| Formula | Symmetry | Method | n(Bi 6s) per atom summed over filled states | Occupied Bi 6s band center relative to the valence band maximum [eV] | n(Bi 6p) per atom summed over filled states | Occupied Bi 6p band center relative to the valence band maximum [eV] | n(Sb 5s) per atom summed over filled states | Occupied Sb 5s band center relative to the valence band maximum [eV] |
|---|---|---|---|---|---|---|---|---|
| Sr6Bi2SbP | P21/c | r2SCAN+rVV10 | 1.8 | -9.48 | 4.9 | -0.87 | 1.8 | -7.87 |